Crystal, System, Functional, Remark, Result
bilayer of WSSe (S-W-Se from the bottom) on WSe2 in AbA AbA stacking, "bottom-up stacking notation, uppercase anions, strained into a commensurate 1×1 cell", rev-vdW-DF2, not checked against measurements, change in electrostatic potential from the bottom vacuum to the top vacuum 662.9 mV
a bilayer of WSSe (S-W-Se from the bottom) on MoSSe (Se-Mo-S from the bottom) in AbA AcA stacking, "sites lettered from the bottom, anions in capitals, strained to a common lattice", rev-vdW-DF2, not checked against measurements, change in electrostatic potential from the bottom vacuum to the top vacuum -3.1 mV
bilayer of H-MoSTe (Te-Mo-S from the bottom) on WSe2 in AbA AbA stacking, "bottom-up stacking notation, uppercase anions, strained into a commensurate 1×1 cell", HSE06-D3(BJ) on r²SCAN+rVV10 geometries, not checked against measurements, change in electrostatic potential from the bottom vacuum to the top vacuum -1556.4 mV
"stack of α-In2Se3-type Ga2Se3 (fourfold side up), α-In2Se3-type Ga2Se3 (fourfold side down) and α-In2Se3-type Ga2Se3 (fourfold side up) (bottom to top) in AcBbA BcCaB CbAaC stacking", "anion positions in capital letters, lowest atomic plane first", HSE06-D3(BJ) on r²SCAN+rVV10 geometries, not checked against measurements, change in electrostatic potential from the bottom vacuum to the top vacuum 1346.6 mV; out-of-plane dipole moment per unit area P_2D (positive upward) 11.923 pC/m